Computed values

- BaCdMnO4 (Fmm2): DFT (PBEsol) (remark: doubtful: it relaxed to a cell whose proportions differ from the given one's by over 8%) hole mass (harmonic mean over directions) 1.756 m_e, largest spin moment on one atom 2.551 μB
- PbZnTe2 (R3m), (0001) biaxial strain, ε = -1%: r²SCAN+D3(BJ) volume 34.1 Å³ per atom
- CH7P7Se4 (Pc): rVV10 (remark: without LO-TO splitting) top optical phonon 2333 cm⁻¹
- Al5As4Bi (I-4): DFT (PBEsol) bulk modulus 65 GPa
- Fe5Ga4Si (P4/mmm): HSE06 hybrid DFT density of states within about 0.2 eV of the Fermi level 0.351 states/eV per atom, spin polarisation near the Fermi level -32.13 %, largest spin moment on one atom 2.728 μB
- YTeCl, two-dimensional (2D) nanosheet: DFT (PBEsol) (remark: doubtful) ionization potential 5.95 eV
- Ti4CoNiAl5 (Pm), under biaxial strain of -3% in the (010) plane, other dimensions fixed: DFT (PBEsol) density of states within about 0.4 eV of the Fermi level 0.580 states/eV per atom, energy relative to the unstrained cell 28.50 meV/atom, mean in-plane stress, positive in tension -10.82 GPa
- RuCo2NiSi2 (P3m1): DFT (PBEsol) density of states within about 0.2 eV of the Fermi level 0.740 states/eV per atom, spin polarisation near the Fermi level -18.76 %, largest spin moment on one atom 0.398 μB, magnetocrystalline anisotropy (positive for an easy axis) -0.015 meV/atom, magnetocrystalline anisotropy per volume (positive for an easy axis) -0.224 MJ/m³, orbital moment of the most magnetic element 0.006 μB
- CoNiMn2 (P-6m2): r2SCAN meta-GGA transverse speed of sound in a polycrystal 3.712 km/s, elastic Debye temperature 569.4 K
- CuAgC4N6 (Amm2), (001) biaxial strain, ε = -1%: r2SCAN meta-GGA longest distance from Ag to its first shell of neighbours 2.043 Å
- La2Cu2ZnCd (P-3m1): r²SCAN+rVV10 density of states within about 0.4 eV of the Fermi level 0.725 states/eV per atom
- Sn2Ge2SeSTe2 (Pm), at 1 GPa: HSE06 hybrid DFT volume 26.4 Å³ per atom
- LaYNi4Ga2 (P-6m2), (0001) biaxial strain, ε = +3.6%: HSE06 hybrid DFT density of states within about 0.2 eV of the Fermi level 0.473 states/eV per atom, energy relative to the unstrained cell 28.08 meV/atom, mean in-plane stress, positive in tension 6.876 GPa
- SrNa2S2 (I4/mmm): DFT (PBEsol) (remark: without LO-TO splitting) top optical phonon 269 cm⁻¹
- ZrTiPd2Si2 (R3m), (11-20) biaxial strain, ε = +2.4%: DFT-LDA hole mass (harmonic mean over directions) 0.753 m_e
- Ba2ZnBi2 (Ibam), uniaxial [010] strain of +2.4%: HSE06 hybrid DFT calculated smallest direct gap 0.836 eV, energy relative to the unstrained cell 3.354 meV/atom, uniaxial stress, positive in tension 1.187 GPa
- MgTi3Pt4 (R-3m): PBEsol+DMFT largest lasting moment of a d shell in the paramagnet 0.201 μB, largest instantaneous moment of a d shell 1.594 μB, mass enhancement of the quasiparticles 1.148
- MgGa2O4 (Cmce): HSEsol calculated smallest direct gap 3.684 eV
- Ir4Rh5Ni (P4/mmm), -1.5% uniaxial strain along [001], other dimensions held: r2SCAN meta-GGA density of states within about 0.2 eV of the Fermi level 1.159 states/eV per atom, energy relative to the unstrained cell 4.600 meV/atom, uniaxial stress, positive in tension -7.235 GPa
- TiWRu2Si4 (P2/m): r2SCAN meta-GGA density of states within about 0.2 eV of the Fermi level 0.497 states/eV per atom
- Fe2SiGe (P21): DFT (PBEsol) density of states within about 0.2 eV of the Fermi level 0.968 states/eV per atom, spin polarisation near the Fermi level -33.99 %, largest spin moment on one atom 0.975 μB
- AgSn (P6/mmm): MACE-MPA-0 (machine-learned potential) volume 24.7 Å³ per atom
- Ir4Al5Ge (Cmmm): DFT (PBEsol) energy of formation -0.56 eV per atom
- carbon ditelluride (P42/mnm): HSE06+D3 (remark: doubtful) mean electron mass 0.74 electron masses
- YTiPt2 (P4/mmm): r2SCAN meta-GGA density 11.90 g/cm³, mean distance to the nearest neighbour 2.796 Å, lattice constant a 3.218 Å, lattice constant c 7.102 Å, mean distance from the Ti site to its 8 nearest neighbours 2.693 Å
- CH7P7O4 (Pc), +2% biaxial strain in the (100) plane, other dimensions held: r²SCAN+D3(BJ)-ATM hole mass (harmonic mean over directions) 1.524 m_e
- Ba2LiAg3Sn4 (P-4m2): optB88-vdW (remark: doubtful: it includes the strain energy of another functional's geometry) energy of formation -0.44 eV per atom
- tricopper germanide (Pm-3m), under +1.5% shear between [001] and [110]: MS1 density of states within about 0.2 eV of the Fermi level 0.299 states/eV per atom, mean Fermi velocity 10.12 10⁵ m/s, energy relative to the unstrained cell 0.571 meV/atom, shear stress 1.012 GPa
- KHI2 (R-3m): HSE06 hybrid DFT calculated smallest direct gap 4.750 eV, shear modulus (Hill average) 1.26 GPa, Young's modulus (Hill average) 3.56 GPa, elastic constant C11 7.82 GPa, elastic constant C12 5.51 GPa, elastic constant C13 6.90 GPa
- Co3Pd (Pmmn): r2SCAN meta-GGA net moment 1.47 μB per atom
- Ti3Si (Pm-3n): DFT (PBEsol) energy of formation -0.50 eV per atom
- TaV2MoO6 (R3), (0001) biaxial strain, ε = -1.6%: DFT (PBEsol) density of states within about 0.2 eV of the Fermi level 0.351 states/eV per atom, spin polarisation near the Fermi level 39.10 %, largest spin moment on one atom 1.299 μB, energy relative to the unstrained cell 4.886 meV/atom, mean in-plane stress, positive in tension -4.910 GPa